{"formula": "Sc3Ti", "sg": "P63/mmc", "xc": "r2SCAN", "spectral width of the indefinite-permittivity range [eV]": 0.00, "average interband contribution to Im(ε) in the 800–2500 nm range": 27}
{"formula": "Ru2LaPN", "sg": "#63", "xc": "r2SCAN", "spectral width of the indefinite-permittivity range [eV]": 0.00, "average interband contribution to Im(ε) in the 800–2500 nm range": 37}
{"formula": "Y3Ag2Ga3", "sg": "Cmcm", "xc": "r2SCAN", "spectral width of the indefinite-permittivity range [eV]": 0.00, "average interband contribution to Im(ε) in the 800–2500 nm range": 39}
{"formula": "Ag4MgCa", "sg": "#12", "xc": "r2SCAN", "spectral width of the indefinite-permittivity range [eV]": 0.00, "average interband contribution to Im(ε) in the 800–2500 nm range": 37}
{"formula": "Ga3PdZr3", "sg": "#12", "xc": "r2SCAN", "spectral width of the indefinite-permittivity range [eV]": 0.00, "average interband contribution to Im(ε) in the 800–2500 nm range": 35}
{"formula": "AlGa9In2", "sg": "#123", "xc": "r2SCAN", "spectral width of the indefinite-permittivity range [eV]": 0.00, "average interband contribution to Im(ε) in the 800–2500 nm range": 107}
{"formula": "Pd2RhY5", "sg": "#55", "xc": "r2SCAN", "spectral width of the indefinite-permittivity range [eV]": 0.00, "average interband contribution to Im(ε) in the 800–2500 nm range": 38}
{"formula": "CrRh4Ir", "sg": "Cmmm", "xc": "r2SCAN", "spectral width of the indefinite-permittivity range [eV]": 0.00, "average interband contribution to Im(ε) in the 800–2500 nm range": 72}
{"formula": "Bi4Au5Cu", "sg": "#79", "xc": "r2SCAN", "spectral width of the indefinite-permittivity range [eV]": 0.00, "average interband contribution to Im(ε) in the 800–2500 nm range": 73}
{"formula": "Bi2PtSr", "sg": "#63", "xc": "r²SCAN+rVV10", "spectral width of the indefinite-permittivity range [eV]": 0.00, "average interband contribution to Im(ε) in the 800–2500 nm range": 31}
{"formula": "Al4AgSr3", "sg": "#59", "xc": "r2SCAN", "spectral width of the indefinite-permittivity range [eV]": 0.18, "average interband contribution to Im(ε) in the 800–2500 nm range": 23}
{"formula": "In2Zn9Ca", "sg": "#166", "xc": "r2SCAN", "spectral width of the indefinite-permittivity range [eV]": 0.00, "average interband contribution to Im(ε) in the 800–2500 nm range": 80}